We ran r²SCAN+U on Na₄Cu₃FeO₈ in R3̄m, no. 166 and found that its number of 3d electrons per copper atom in filled states is 9.0, its mean energy of the filled copper 3d states measured from the valence band edge is -4.76 eV, its number of 3d electrons per iron atom in filled states is 5.7, its mean energy of the filled iron 3d states measured from the valence band edge is -5.53 eV, its number of 2p electrons per oxygen atom in filled states is 5.1 and its mean energy of the filled oxygen 2p states measured from the valence band edge is -2.62 eV.
We ran r2SCAN meta-GGA on Ca2TaPt3Ge4 in P-4m2 and found that its number of 5d electrons per tantalum atom in filled states is 4.1, its DOS-weighted average of E − EF over occupied Ta 5d states is -2.36 eV, its number of 5d electrons per platinum atom in filled states is 9.0, its DOS-weighted average of E − EF over occupied Pt 5d states is -3.93 eV, its number of 4s electrons per germanium atom in filled states is 1.5 and its DOS-weighted average of E − EF over occupied Ge 4s states is -9.04 eV.
When Ti₂BiN in P6₃/mmc, no. 194 is calculated with r2SCAN meta-GGA, the number of 2p electrons per nitrogen atom in filled states is 4.2 and the DOS-weighted average of E − EF over occupied N 2p states is -5.40 eV.
We ran r2SCAN meta-GGA on La3Au3In8 in C2/m and found that its number of 5s electrons per indium atom in filled states is 1.1, its DOS-weighted average of E − EF over occupied In 5s states is -5.76 eV, its number of 5p electrons per indium atom in filled states is 2.1 and its DOS-weighted average of E − EF over occupied In 5p states is -3.05 eV.
When ZrIrPdCu in Pmmm, no. 47 is calculated with r2SCAN meta-GGA, the number of 4d electrons per zirconium atom in filled states is 3.0, the DOS-weighted average of E − EF over occupied Zr 4d states is -3.93 eV, the number of 5d electrons per iridium atom in filled states is 8.1, the DOS-weighted average of E − EF over occupied Ir 5d states is -3.37 eV, the number of 4d electrons per palladium atom in filled states is 9.2 and the DOS-weighted average of E − EF over occupied Pd 4d states is -4.18 eV.
When SrCaZnIn in F4̄3m, no. 216 is calculated with r2SCAN meta-GGA, the number of 3d electrons per zinc atom in filled states is 10, the DOS-weighted average of E − EF over occupied Zn 3d states is -7.12 eV, the number of 5s electrons per indium atom in filled states is 1.6, the DOS-weighted average of E − EF over occupied In 5s states is -5.15 eV, the number of 5p electrons per indium atom in filled states is 3.5 and the DOS-weighted average of E − EF over occupied In 5p states is -1.04 eV.
When La2RuPt3Ge4 in P-4m2 is calculated with r2SCAN meta-GGA, the number of 5d electrons per lanthanum atom in filled states is 2.1, the DOS-weighted average of E − EF over occupied La 5d states is -2.92 eV, the number of 4f electrons per lanthanum atom in filled states is 0.2, the DOS-weighted average of E − EF over occupied La 4f states is -2.18 eV, the number of 4d electrons per ruthenium atom in filled states is 7.4 and the DOS-weighted average of E − EF over occupied Ru 4d states is -2.33 eV.
When CaSc₂S₃ in P3̄m1, no. 164 is calculated with r2SCAN meta-GGA, the number of 3d electrons per scandium atom in filled states is 1.9, the number of 3p electrons per sulfur atom in filled states is 5.0 and the DOS-weighted average of E − EF over occupied S 3p states is -5.20 eV.